Calculated properties

[r2SCAN meta-GGA] ZrTiNb14 in Cmmm, orthorhombic: electric field gradient (EFG) V_zz at zirconium nuclei = 1.23 ×10²¹ V/m², EFG asymmetry (Zr) = 0.37, absolute value of the nuclear quadrupole coupling constant of zirconium = 5.22 MHz, highest-frequency Zr NQR line = 1.53 MHz, electric field gradient (EFG) V_zz at titanium nuclei = 0.76 ×10²¹ V/m², EFG asymmetry (Ti) = 0.48
[r²SCAN+rVV10] Y5Bi4Se in I4/m, tetragonal: number of electrons in occupied 4d states per Y atom = 2.0, number of electrons in occupied 6s states per Bi atom = 1.6, normalized first moment of the occupied Bi 6s projected density of states about E_F = -11.35 eV, number of electrons in occupied 6p states per Bi atom = 3.9, normalized first moment of the occupied Bi 6p projected density of states about E_F = -2.80 eV, number of electrons in occupied 4p states per Se atom = 4.7